{"formula": "tetragonal Mg2Au3", "sg": "I4/mmm", "xc": "r2SCAN", "maximum ρλ over the transport axes [×10⁻¹⁶ Ω m²]": 13.7}
{"formula": "CoPd", "sg": "R-3m", "xc": "r2SCAN", "maximum ρλ over the transport axes [×10⁻¹⁶ Ω m²]": 7.22, "current spin polarisation P [%]": 23}
{"formula": "monoclinic SrPt2Bi2", "sg": "P2_1/m", "xc": "r2SCAN+rVV10", "maximum ρλ over the transport axes [×10⁻¹⁶ Ω m²]": 41.5}
{"formula": "monoclinic Y5ScS6", "sg": "C2/m", "xc": "r2SCAN", "maximum ρλ over the transport axes [×10⁻¹⁶ Ω m²]": 11.5}
{"formula": "orthorhombic LaPtIn2", "sg": "Cmcm", "xc": "r2SCAN", "maximum ρλ over the transport axes [×10⁻¹⁶ Ω m²]": 21.9}
{"formula": "Ta5Mn", "sg": "C2/m", "xc": "r2SCAN", "maximum ρλ over the transport axes [×10⁻¹⁶ Ω m²]": 13.6}
{"formula": "tetragonal Mg2Rh3In", "sg": "P4/mmm", "xc": "r2SCAN", "maximum ρλ over the transport axes [×10⁻¹⁶ Ω m²]": 13.0}
{"formula": "Sc2Ni2Ga", "sg": "Cmmm", "xc": "r2SCAN", "maximum ρλ over the transport axes [×10⁻¹⁶ Ω m²]": 25.8}
{"formula": "orthorhombic NbCoRhPd", "sg": "Pmmm", "xc": "r2SCAN", "maximum ρλ over the transport axes [×10⁻¹⁶ Ω m²]": 39.7}
{"formula": "orthorhombic Ag2SbAsSe4", "sg": "Imma", "xc": "r2SCAN", "maximum ρλ over the transport axes [×10⁻¹⁶ Ω m²]": 201}
{"formula": "orthorhombic Sc3Se2S", "sg": "Immm", "xc": "r2SCAN", "maximum ρλ over the transport axes [×10⁻¹⁶ Ω m²]": 41.8}
{"formula": "orthorhombic Zr2Zn3Ga3", "sg": "Pmmm", "xc": "r2SCAN", "maximum ρλ over the transport axes [×10⁻¹⁶ Ω m²]": 19.1}
{"formula": "rhombohedral CuGePSe", "sg": "R3m", "xc": "r2SCAN", "maximum ρλ over the transport axes [×10⁻¹⁶ Ω m²]": 143}
{"formula": "tetragonal HfZr2Pt", "sg": "P4/mmm", "xc": "r2SCAN", "maximum ρλ over the transport axes [×10⁻¹⁶ Ω m²]": 17.6}
{"formula": "Ba6PSe2I3", "sg": "C2/m", "xc": "r2SCAN+rVV10", "maximum ρλ over the transport axes [×10⁻¹⁶ Ω m²]": 36.4}
{"formula": "CaCuZnGe2", "sg": "I-4m2", "xc": "r2SCAN", "maximum ρλ over the transport axes [×10⁻¹⁶ Ω m²]": 24.2}
{"formula": "Pd5Ag2Au5", "sg": "C2/m", "xc": "r2SCAN", "maximum ρλ over the transport axes [×10⁻¹⁶ Ω m²]": 13.6}
{"formula": "tetragonal BaAg2Sb2", "sg": "P4/nmm", "xc": "r2SCAN+rVV10", "maximum ρλ over the transport axes [×10⁻¹⁶ Ω m²]": 66.5}
{"formula": "CeAc2CuS5", "sg": "Cmc21", "xc": "r2SCAN", "maximum ρλ over the transport axes [×10⁻¹⁶ Ω m²]": 576, "current spin polarisation P [%]": 9}
{"formula": "tetragonal Sr2NiPt3Si4", "sg": "P-4m2", "xc": "r2SCAN", "maximum ρλ over the transport axes [×10⁻¹⁶ Ω m²]": 42.6}
{"formula": "monoclinic La4Mg3Rh2", "sg": "P2/m", "xc": "r2SCAN", "maximum ρλ over the transport axes [×10⁻¹⁶ Ω m²]": 45.5}
{"formula": "orthorhombic Ba4AuTe3", "sg": "Pmmm", "xc": "r2SCAN+rVV10", "maximum ρλ over the transport axes [×10⁻¹⁶ Ω m²]": 75.8, "current spin polarisation P [%]": 67}
{"formula": "hexagonal La10Bi3Sb3", "sg": "P-62m", "xc": "r2SCAN+rVV10", "maximum ρλ over the transport axes [×10⁻¹⁶ Ω m²]": 53.1, "current spin polarisation P [%]": 54}
{"formula": "Pt2ZnAl", "sg": "P4/mmm", "xc": "r2SCAN", "maximum ρλ over the transport axes [×10⁻¹⁶ Ω m²]": 16.0}
{"formula": "tetragonal Pd12Pt3Au", "sg": "P4/mmm", "xc": "r2SCAN", "maximum ρλ over the transport axes [×10⁻¹⁶ Ω m²]": 10.0, "current spin polarisation P [%]": 10}
{"formula": "monoclinic IrPtB", "sg": "P2_1/m", "xc": "r2SCAN", "maximum ρλ over the transport axes [×10⁻¹⁶ Ω m²]": 11.1}
{"formula": "rhombohedral Ca3Ni6PdB2", "sg": "R-3m", "xc": "r2SCAN", "maximum ρλ over the transport axes [×10⁻¹⁶ Ω m²]": 43.7}
{"formula": "rhombohedral Cu2Au4AlSb", "sg": "R-3m", "xc": "r2SCAN", "maximum ρλ over the transport axes [×10⁻¹⁶ Ω m²]": 11.5}
{"formula": "tetragonal ScPd6Bi", "sg": "P4/mmm", "xc": "r2SCAN", "maximum ρλ over the transport axes [×10⁻¹⁶ Ω m²]": 31.8}
{"formula": "orthorhombic Sc3CoGa", "sg": "Fmmm", "xc": "r2SCAN", "maximum ρλ over the transport axes [×10⁻¹⁶ Ω m²]": 34.8}
{"formula": "monoclinic La2Cu2Zn", "sg": "C2/c", "xc": "r2SCAN", "maximum ρλ over the transport axes [×10⁻¹⁶ Ω m²]": 23.9}
{"formula": "orthorhombic TiMo", "sg": "Pmmn", "xc": "r2SCAN", "maximum ρλ over the transport axes [×10⁻¹⁶ Ω m²]": 25.2}